DFT results

We ran DFT-r2SCAN on AgAsP₃Br in #4 and found that its magnetization M is 0.00 μB per atom.